crystal	space group	case	functional	superconducting T$_c$ for n-type doping of 0.05 electrons/atom [K]	critical temperature for superconductivity in anisotropic theory under n-type doping of 0.05 electrons per atom [K]	λ at an electron doping of 0.05 e/atom	logarithmically averaged phonon energy ħω_log with 0.05 added electrons per atom [meV]
HgTaHS2	R3m	carriers: electrons, per-atom: 0.05	DFT (PBEsol)	10.5	14.1	1.00	13.7